Computed values

With HSE06 on r2SCAN+rVV10 geometries, we obtain for a bilayer of HfSSe (S-Hf-Se from the bottom) on HfSe2 in AbC AbC stacking (sites lettered from the bottom, anions in capitals, strained to a common lattice) (remark: not checked against measurements) a calculated band gap of 1.15 eV.
Calculations on Sr/Si co-doped zinc-blende AlN (12.5% Sr and 12.5% Si, as fractions of cation sites) (stress-free, one quasi-random Al36Sr6Si6N48 cell) with PBEsol (remark: the same calculation in HSE06 missed its lab check) yield a calculated band gap (counting any defect levels) of 1.92 eV.
With r²SCAN, we obtain for In/La co-doped zinc-blende AlN (4.17% In and 4.17% La, as fractions of cation sites) (stress-free, one quasi-random Al44In2La2N48 cell) (remark: the same calculation in HSE06 missed its lab check) a calculated band gap (counting any defect levels) of 3.32 eV.
With HSE06 on r2SCAN+rVV10 geometries, we obtain for yttrium and tungsten co-doped tetragonal-phase ZrO$_{2}$ (P42/nmc), at 6.25% and 3.12% of cation sites, respectively (stress-free, one quasi-random Zr29Y2WO64 cell) (remark: not checked against measurements) a calculated band gap (counting any defect levels) of 4.43 eV.
Calculations on polar orthorhombic (Pca21) HfO$_{2}$ with Y on 6.25% of the cation sites and Mo on 3.12% of the cation sites (stress-free, one quasi-random Hf29Y2MoO64 cell, uniform polarization reversal with oxygen crossing the cation planes, through Pbcm) with HSE06 on r2SCAN+rVV10 geometries yield a calculated band gap (at the transition state) of 3.12 eV.
Calculations on TiO$_{2}$ (anatase, 12 f.u.) with Ti partially replaced by 4 Mg and 8 Sb (lowest arrangement found, stress-free, space group Cm) with LDA (remark: not checked against measurements) yield a calculated band gap of 1.14 eV.
With HSE06 on r2SCAN+rVV10 geometries, we obtain for polar orthorhombic (Pca21) Hf0.5Zr0.5O2 ((011) film at -1% biaxial strain, one quasi-random Hf16Zr16O64 cell, uniform polarization reversal with the polar and spacer layers swapping roles) a calculated band gap (at the transition state) of 6.02 eV.
With HSE06 on r2SCAN+rVV10 geometries, we obtain for ZnO, layered hexagonal, buckling suppressed by constraint, Cd dopant on 25% of cation sites (clamped to the wurtzite phase's (0001) plane at +2% biaxial strain, one quasi-random Zn36Cd12O48 cell) (remark: this method missed its lab check) a calculated band gap (counting any defect levels) of 2.24 eV.
Calculations on Pca21 Hf$_{0.5}$Zr$_{0.5}$O$_{2}$ with Se replacing 1.56% of the anions (stress-free, one quasi-random Hf16Zr16O63Se cell) with HSE06 on r2SCAN+rVV10 geometries (remark: not checked against measurements) yield a calculated band gap (counting any defect levels) of 4.33 eV.
With LDA, we obtain for planar-constrained hexagonal h-AlN with 4.17% of the cations replaced by Li and 8.33% by Si (stress-free, one quasi-random Al42Si4Li2N48 cell) (remark: the same calculation in HSE06 missed its lab check) a calculated band gap (counting any defect levels) of 3.16 eV.
With HSE06 on r2SCAN+rVV10 geometries, we obtain for WS$_{2}$ (6 layers, AbA CaC AbA CaC AbA BcB) (sites lettered from the bottom, anions in capitals) (remark: not checked against measurements) a calculated band gap of 1.67 eV.
With PBEsol, we obtain for (Y, Nb):HfO$_{2}$, antipolar orthorhombic Pbca, Y/(all cations) = 6.25%, Nb/(all cations) = 6.25% (clamped to the polar phase's (001) plane at 0% biaxial strain, in its own lowest orientation, one quasi-random Hf28Y2Nb2O64 cell) (remark: not checked against measurements) a calculated band gap (counting any defect levels) of 3.19 eV.
Calculations on wurtzite GaN with Be on 4.17% of the cation sites and Si on 4.17% of the cation sites (stress-free, one quasi-random Ga44Be2Si2N48 cell, uniform polarization reversal through the layered hexagonal structure) with HSE06 on r2SCAN+rVV10 geometries yield a calculated band gap (at the transition state) of 2.83 eV.
With r²SCAN, we obtain for halite-structured Al$_{0.67}$Sc$_{0.33}$N with a cation-site Hf occupancy of 2.08% and an anion-site C occupancy of 2.08% (stress-free, one quasi-random Al31Sc16HfCN47 cell) (remark: the same calculation in HSE06 missed its lab check) a calculated band gap (counting any defect levels) of 1.41 eV.
Calculations on Sr:Hf$_{0.5}$Zr$_{0.5}$O$_{2}$ in the antipolar Pbca phase, 3.12 cation% Sr, with compensating V_O on 1.56% of O sites (clamped to the polar phase's (111) plane at -2% biaxial strain, in its own lowest orientation, one quasi-random Zr16Hf15SrO63 cell) with HSE06 on r2SCAN+rVV10 geometries (remark: not checked against measurements) yield a calculated band gap (counting any defect levels) of 5.65 eV.
With r²SCAN, we obtain for halite-structured Al$_{0.67}$Sc$_{0.33}$N with a cation-site Ti occupancy of 8.33% and an anion-site C occupancy of 8.33% (stress-free, one quasi-random Al28Sc16Ti4C4N44 cell) (remark: the same calculation in HSE06 missed its lab check) a calculated band gap (counting any defect levels) of 0.74 eV.
With HSE06 on r2SCAN+rVV10 geometries, we obtain for the polar Pca2₁ phase of Hf$_{0.25}$Zr$_{0.75}$O$_{2}$ with 3.12 cat.% Mg and compensating vacancies on 1.56% of O sites (stress-free, one quasi-random Zr24Hf7MgO63 cell, lowest unconstrained path found for polarization reversal in 32 formula units) a calculated band gap (at the transition state) of 5.59 eV.
With HSE06 on r2SCAN+rVV10 geometries, we obtain for polar orthorhombic (Pca21) Hf$_{0.5}$Zr$_{0.5}$O$_{2}$ with Mg on 6.25% of the cation sites and Ta on 12.5% of the cation sites (stress-free, one quasi-random Hf13Zr13Ta4Mg2O64 cell, uniform polarization reversal through the tetragonal structure) (remark: the tetragonal structure is distorted) a calculated band gap (at the transition state) of 5.20 eV.
Calculations on antipolar orthorhombic (Pbca) HfO2 with Ce on 12.5% of the cation sites (clamped to the polar phase's (111) plane at +2% biaxial strain, in its own lowest orientation, one quasi-random Hf28Ce4O64 cell) with HSE06 on r2SCAN+rVV10 geometries (remark: not checked against measurements) yield a calculated band gap (counting any defect levels) of 3.81 eV.
Calculations on cubic rocksalt (B1) GaN with magnesium and tin substituting 25% and 25% of the cations, respectively (stress-free, one quasi-random Ga24Mg12Sn12N48 cell) with r2SCAN+rVV10 (remark: the same calculation in HSE06 missed its lab check) yield a calculated band gap (counting any defect levels) of 1.72 eV.
Calculations on Hf$_{0.75}$Zr$_{0.25}$O$_{2}$ in the orthorhombic Pbcn structure with 6.25% Mg on the cation sublattice and 3.12% charge-compensating vacancies on the O sublattice (stress-free, one quasi-random Hf23Zr7Mg2O62 cell) with HSE06 on r2SCAN+rVV10 geometries (remark: not checked against measurements) yield a calculated band gap (counting any defect levels) of 5.46 eV.
Calculations on polar orthorhombic (Pca21) ZrO2 with Gd on 12.5% of the cation sites and compensating vacancies on 3.12% of the O sites (clamped to the polar phase's (001) plane at -2% biaxial strain, in its own lowest orientation, one quasi-random Zr28Gd4O62 cell) with r2SCAN+rVV10 (remark: not checked against measurements; 4f levels left out) yield a calculated band gap (counting any defect levels) of 3.93 eV.
Calculations on the polar Pca2₁ phase of ZrO$_{2}$ with 6.25 cat.% Ga and compensating vacancies on 1.56% of O sites ((001) film at -3% biaxial strain, one quasi-random Zr30Ga2O63 cell, uniform polarization reversal with the polar and spacer layers swapping roles) with HSE06 on r2SCAN+rVV10 geometries yield a calculated band gap (at the transition state) of 5.04 eV.
Calculations on ferroelectric Pca21-phase ZrO$_{2}$ with uncompensated V_O (3.12% of O sites) (clamped to the polar phase's (001) plane at 0% biaxial strain, in its own lowest orientation, Zr32O62 cell) with PBEsol (remark: not checked against measurements) yield a calculated band gap (counting any defect levels) of 1.28 eV.
With PBEsol, we obtain for polar orthorhombic (Pca21) HfO$_{2}$ with Ba on 6.25% of the cation sites and W on 6.25% of the cation sites (stress-free, one quasi-random Hf28Ba2W2O64 cell) (remark: not checked against measurements) a calculated band gap (counting any defect levels) of 2.36 eV.
With HSE06, we obtain for m-HfO$_{2}$ in P21/c with S replacing anions on 6.25% of anion sites (stress-free, Hf32O60S4 cell) (remark: not checked against measurements) a calculated band gap (counting any defect levels) of 3.80 eV.
Calculations on perovskite SrZrO$_{3}$ with 2 Nd substituting for Sr and 1 Sr vacancy per 8 formula units (lowest arrangement found, stress-free, space group Pm) with DD-PBE0 on r2SCAN+rVV10 geometries (remark: not checked against measurements; 4f levels left out) yield a calculated band gap of 5.82 eV.
With HSE06 on r2SCAN+rVV10 geometries, we obtain for polar orthorhombic (Pca21) Hf0.5Zr0.5O2 with Y on 6.25% of the cation sites and H on 3.12% of the anion sites (stress-free, one quasi-random Hf15Zr15Y2O62H2 cell, lowest unconstrained path found for polarization reversal in 32 formula units) a calculated band gap (at the transition state) of 5.54 eV.
With HSE06 on r2SCAN+rVV10 geometries, we obtain for polar orthorhombic (Pca21) HfO$_{2}$ with La on 6.25% of the cation sites and P on 6.25% of the cation sites (stress-free, one quasi-random Hf28La2P2O64 cell, uniform polarization reversal through the tetragonal structure) (remark: the polar phase is strongly distorted; the tetragonal structure is no minimum here, so the path may pass by others) a calculated band gap (at the transition state) of 5.82 eV.
With HSE06 on r2SCAN+rVV10 geometries, we obtain for wurtzite ZnO with aluminum substituted on 8.33% of cation sites and a compensating cation-vacancy concentration of 4.17% of cation sites (stress-free, one quasi-random Zn42Al4O48 cell, lowest unconstrained path found for polarization reversal in 48 formula units) a calculated band gap (at the transition state) of 2.55 eV.
With HSE06 on r2SCAN+rVV10 geometries, we obtain for Mg/Ge co-doped zinc-blende GaN (25% Mg and 25% Ge, as fractions of cation sites) (stress-free, one quasi-random Ga24Mg12Ge12N48 cell) (remark: this method missed its lab check) a calculated band gap (counting any defect levels) of 2.45 eV.
Calculations on wurtzite-structure GaN containing 25 at.% calcium and 25 at.% germanium relative to total cations (stress-free, one quasi-random Ga24Ca12Ge12N48 cell, uniform polarization reversal through the layered hexagonal structure) with HSE06 on r2SCAN+rVV10 geometries yield a calculated band gap (at the transition state) of 1.59 eV.